Calculated properties

| Crystal | Space group | System | Theory | Remark | Result |
|---|---|---|---|---|---|
| pristine monoclinic ZrO2(-111) | - | O atom (bonded to C, and to Zr of the surface) of intact adsorbed HCOOH, adsorbate coverage of 0.75 per nm² | r2SCAN ΔSCF on r2SCAN+rVV10 geometries | its lab check passed, but had no case like this; at best metastable, as a reacted form is lower | O 1s XPS peak position on a binding-energy scale zeroed at the adsorbate-free surface's vacuum level and calibrated with one measured line 536.43 eV; binding energy offset of the oxygen 1s photoemission peak from the substrate's own peak 1.28 eV; initial-state term of ΔEB(O 1s) relative to the substrate line 0.11 eV; final-state (screening) contribution to the O 1s binding energy shift from the substrate line 1.17 eV |
| clean (0001) surface of ruthenium | - | surface Ru atom (bonded to 9 Ru, and to Pt of the adsorbate; level with the adsorbate-free surface's top heavy atom; one of 3 alike) beside reacted Pt(MeCp)Me3 (split into C2H6Pt (on Ru), C6H7 (on Ru) and CH3 (on Ru)), adsorbate coverage of 0.99 per nm² | r2SCAN ΔSCF on r2SCAN+rVV10 geometries | its lab check passed, but had no case like this; other products may be lower | Ru 3d5/2 core-level binding energy relative to EF (calibrated against one experimental peak) 279.80 eV; binding energy offset of the ruthenium 3d5/2 photoemission peak from the substrate's own peak -0.19 eV; initial-state term of ΔEB(Ru 3d5/2) relative to the substrate line -0.12 eV; final-state (screening) contribution to the Ru 3d5/2 binding energy shift from the substrate line -0.07 eV |
| gas-phase electron-impact dissociative ionization YBr + e⁻ → Br⁺ + Y + 2e⁻ | - | - | B2GP-PLYP-D3(BJ)//ωB97X-D3(BJ) | not checked against measurements; includes a large, rough spin-orbit shift; an atom's spin-orbit lowering may be too small | thermochemical reaction threshold ΔE(0 K) 16.33 eV |
| tungstenite (WS2) | P63/mmc, hexagonal | point defect H(i) | r2SCAN+rVV10 with HSE06 band edges | a charge may not be stable; not checked against measurements | ZPL energy for hole capture by the 0 charge state 0.99 eV; lattice reorganization energy λ (h⁺ capture, initial q = 0) 0.58 eV; mean phonon energy ħω for hole capture at q = 0 58 meV; lower-bound estimate of the Huang–Rhys parameter S for hole trapping in charge state 0 10.0; classical barrier height Eb for nonradiative h⁺ capture at q = 0 0.07 eV |
| (32-53) twin grain boundary in WC-structure TaN | - | - | PBEsol | not checked against measurements; a lower structure may exist | work of separation, W_sep 3.87 J m-2 |
| aqueous Ga–P oxidation reaction between H2O2 and the GaCl2(H2O)–PH2 molecular cluster model of GaP | - | 3 additional explicit water molecules, 1 M etchant, stepwise oxidation | ωB97M-V/SMD//B3LYP-D4 | this method missed its lab check; includes the metal's uptake of water; the metal may hold too few waters | E_elec rel. to isolated reactants (TS4, Ga-P breaking) -368.0 kJ/mol; Eel(product complex) − Eel(separated reactants) -400.4 kJ/mol |
| the product complex of the gas-phase ligand exchange SnCl4 + AlH(CH3)2 → SnHCl3 + Al(CH3)2Cl | - | singlet | ωB97X-D3(BJ) | - | Al-Cl internuclear distance for the bond formed in going from reactants to products 2.21 Å; MBO(Al–Cl) for the bond formed during the reaction 0.81 |
| β-Si3N4 | - | O(i)-C(N), charge 0, spin 1/2, on the N site with 3 Si at a mean 1.74 Å, about Cs symmetry, nucleus: Si with 3 N at 1.72 to 1.73 Å and 1 C at 1.89 Å, 2.54 Å from the atom with the most spin, mean of 2 alike | HSE06 | the isotropic part lacks core polarization | A_iso(²⁹Si) -113 MHz; ²⁹Si anisotropic hyperfine parameter b (with A∥ = a + 2b) -10.4 MHz |
| Si2N2O | Cmc21, orthorhombic | point defect Fe(Si), charge 0, spin 2, about C1 symmetry, nucleus: N with 2 Si at 1.73 Å and 1 Fe at 1.81 Å, 1.81 Å from the atom with the most spin | DD-PBE0 on HSE06 geometries | the sign means little, as η is near 1 | ¹⁴N quadrupole coupling constant e²qQ/h 2.42 MHz |
| Mo-Mo contact between bcc (110) faces with interfacial O at 14.2 at/nm² | - | written bottom/top, parallel close-packed rows | RPBE | the same calculation in r2SCAN missed its lab check; an idealized interface | work of separation at the weakest cut 0.85 J m-2 |
| Pca2_1 ZrO2:Al with 6.25% Al on the cation sublattice and 1.56% compensating plus 1.56% uncompensated V_O on the O sublattice | - | stress-free, one Zr30Al2O62 SQS, monodomain, 1 = long axis, 3 = polarization direction with fluorite as the nonpolar reference | LDA | not checked against measurements | elastic constant C11 355 GPa; elastic constant C22 386 GPa; elastic constant C33 380 GPa; elastic constant C23 137 GPa; elastic constant C13 122 GPa; elastic constant C12 152 GPa |
| a-SiO2 (4.1 OH/nm²) | - | Si atom (in C4H11O2Si; bonded to 2 O and C, and to O of the surface) of the adsorbed product of the step O-Si(nPr)(OMe)2* + H2O → O-Si(nPr)(OH)(OMe)* + MeOH (earlier: Si(nPr)(OMe)3 binds at O-H and loses OMe as MeOH), adsorbate coverage of 0.69 per nm² | r2SCAN ΔSCF on r2SCAN+rVV10 geometries | not checked against measurements; one small patch, and a learned potential made the glass; the surface is metastable, as it has a lower form; the product may have lower forms | core-level Si 2p3/2 binding-energy shift (relative to Si bonded to 3 O and C in gaseous Si(nPr)(OMe)3) 0.35 eV; initial-state part of the Si 2p3/2 shift (relative to Si bonded to 3 O and C in gaseous Si(nPr)(OMe)3) 0.89 eV; final-state (screening) part of the Si 2p3/2 shift (relative to Si bonded to 3 O and C in gaseous Si(nPr)(OMe)3) -0.54 eV |
| isolated neutral Fe–In atom pair | - | lowest state found, E(AB) − E(A) − E(B) | scalar-relativistic r2SCAN | not checked against measurements | interaction energy at a separation of 1.3 Å 42.03 eV; interaction energy at a separation of 1.4 Å 26.94 eV; interaction energy at a separation of 1.5 Å 17.07 eV; interaction energy at a separation of 1.6 Å 10.63 eV; interaction energy at a separation of 1.8 Å 3.678 eV; interaction energy at a separation of 2 Å 0.460 eV |
| the gas-phase dissociative ionization e⁻ + SnOI2 → SnI2 + O⁺ + 2 e⁻ | - | - | CCSD(T)//ωB97X-D3(BJ) | not checked against measurements | thermochemical reaction threshold ΔE(0 K) 16.18 eV |
| isolated neutral Be–P atom pair | - | lowest state found, E(AB) − E(A) − E(B) | scalar-relativistic ωB97M-V | not checked against measurements | interaction energy at a separation of 0.07 Å 7858.3 eV; interaction energy at a separation of 0.1 Å 4683.3 eV; interaction energy at a separation of 0.125 Å 3295.6 eV; interaction energy at a separation of 0.15 Å 2437.3 eV; interaction energy at a separation of 0.2 Å 1485.5 eV; interaction energy at a separation of 0.25 Å 997.5 eV |
| amorphous In-Ga-Zn oxide (In:Ga:Zn = 1:3:6) | - | O atom (neighbours Zn at 1.91 Å (which has 3 O), Zn at 1.97 Å (4 O), Zn at 2.17 Å (4 O), In at 2.18 Å (5 O); 1.92 Å from the defect) at an O vacancy holding one H (charge 0; as H on metal; the missing O was bonded to 1 In and 2 Zn; nearest metals Zn at 1.8 Å, In at 2.2 Å, Zn at 2.5 Å, Zn at 2.8 Å and Zn at 3.0 Å) | r²SCAN | not checked against measurements; a learned potential made the glass; it may ionize in a larger cell; this form is never the stable one in HSE06 | Fermi contact coupling A_iso of ¹⁷O -79.0 MHz; principal value of A(¹⁷O) with the smallest magnitude -64.0 MHz; principal ¹⁷O hyperfine coupling constant of intermediate magnitude -64.0 MHz; largest-magnitude principal value of the ¹⁷O hyperfine tensor -109 MHz |